## Y2Fe4Si3Ge in Amm2, +1.2% biaxial strain in the (001) plane
r²SCAN results
a: 5.678 Å
lattice parameter b: 5.676 Å
lattice parameter c: 9.433 Å
calculated density: 6.096 g/cm3
mean nearest-neighbor separation: 2.421 Å
distance from silicon to the closest atom in its first coordination shell: 2.245 Å

## Zr2TaC2 in C2/c, no. 15
HSE results
atomic volume: 14.6 A^3/atom

## Zn2Sn2Bi2PAs in P1, no. 1
PET-MAD-S 1.6 (machine-learned potential) results
ΔHf: -0.08 eV per atom

## Ba2AgAs in R-3m, no. 166
GGA-PBEsol results
Debye temperature ΘD from the average sound velocity: 151.2 K

## Ba2SrV2O8 in R-3m, no. 166
revPBE0 results
isotropic shear modulus μ (Hill approximation): 28.88 GPa
E_Hill: 76.27 GPa
elastic modulus C11: 101.2 GPa
elastic modulus C12: 48.49 GPa
elastic modulus C13: 49.63 GPa
elastic modulus C33: 148.4 GPa

## Ta2W3Nb2 in R-3m
PET-MAD-S 1.6 (machine-learned potential) results
atomic volume: 17.1 A^3/atom

## ZrO2 in P42/nmc, -2% biaxial strain in the (100) plane
rigid-ion Morse (force field) results
remark: doubtful
strain energy per atom: 16.19 meV atom⁻¹
mean biaxial stress (tension positive): -12.24 GPa

## InMnSn in P4/nmm, no. 129
r²SCAN results
atomic volume: 22.2 A^3/atom

## Ni8Ga in I4/mmm
r²SCAN results
ΔHf: -0.10 eV per atom

## YAlO3 in P3m1, no. 156, biaxially strained by -2% in the (0001) plane
GGA-PBEsol results
computed electronic band gap: 2.96 eV

## Ta2WCN2 in Cm, no. 8
WC results
electronic density of states near the Fermi level (within about 0.2 eV): 0.082 states/eV per atom

## LaScAs in P4/nmm, no. 129, cell parameters taken from SrScAs
LAK results
computed electronic band gap: 0.00 eV

## L12 TiPd3 in Pm-3m
GGA-PBEsol results
electronic density of states near the Fermi level (within about 0.2 eV): 0.557 states/eV per atom
average band velocity magnitude at EF: 2.074 10⁵ m/s

## ScSb3Se2Te4 in R3m, no. 160
LDA results
remark: doubtful: it includes the strain energy of another functional's geometry
ΔHf: -0.45 eV per atom

## HfRh2Pt in P4/mmm, no. 123, cell parameters taken from HfRh2Ni
GGA-PBEsol results
remark: without LO-TO splitting
highest optical phonon frequency at Γ: 246 cm^-1

## AuGaS2 in I-42d, no. 122
r²SCAN results
orientationally averaged effective hole mass (harmonic average): 0.204 mₑ

## Ni2Al in Fd-3m, on the lattice of Ni2In
PBEsol+SOC results
magnetic moment: 0.00 μB per atom

## CdIn2PbCl6 in R3, no. 146
PET-MAD-S 1.6 (machine-learned potential) results
softest optical mode frequency at q = 0 (negative if unstable): 29.69 cm^-1

## CaVNiSb2 in F222, no. 22
AM05 results
magnetic moment: 0.26 μB per atom

## MgCN2 in R-3m, no. 166
GGA-PBEsol results
remark: without LO-TO splitting
highest optical phonon frequency at Γ: 2145 cm^-1

## Sc4Se5S in Fdd2
LDA results
orientationally averaged effective hole mass (harmonic average): 0.306 mₑ

## InGa3Se4I4 in P1, no. 1
HSE06+D3(BJ) results
computed electronic band gap: 2.03 eV

## InGa4P2As3 in R3m, no. 160, at 1 gigapascals
HSE results
computed minimum vertical band gap: 1.503 eV

## SrGe2 in R-3m
MACE-MPA-0 (machine-learned potential) results
isotropic shear modulus μ (Hill approximation): 29.00 GPa
E_Hill: 72.34 GPa
elastic modulus C11: 85.26 GPa
elastic modulus C12: 25.89 GPa
elastic modulus C13: 26.84 GPa
elastic modulus C33: 101.3 GPa

## In4N2PAs in Pm, no. 6, shear strain of +4.5% between the [010] and [001] directions
PET-OMAD-S (machine-learned potential) results
remark: without LO-TO splitting
highest optical phonon frequency at Γ: 485 cm^-1

## VFe3 in Pm-3m, no. 221, +0.5% strain applied along the [111] axis
r²SCAN results
remark: doubtful
atomic volume: 11.9 A^3/atom

## YRu2GeSi in I4mm
HSE results
ΔHf: -0.96 eV per atom

## KMgVO4 in Cmcm
r²SCAN results
CBM effective mass: 4.94 mₑ

## Sr2ScSbO6 in I4/m, no. 87
r²SCAN+rVV10 results
ΔHf: -3.04 eV per atom

## ZrPdGa in P-6m2, no. 187, cell parameters taken from NbPdGa
r²SCAN results
bulk resistivity × MFP, c direction: 4.940 10⁻¹⁶ Ω m²

## NbSe2Cl2 in C2/m
HSE06+D3 results
calculated density: 4.525 g/cm3
mean nearest-neighbor separation: 2.455 Å
a: 6.324 Å
lattice parameter b: 11.34 Å
lattice parameter c: 7.085 Å
β angle of the conventional unit cell: 111.6 degrees

## NaLaHfO4 in P4/nmm, on the lattice of NaLaTiO4
SOGGA11 results
computed electronic band gap: 3.32 eV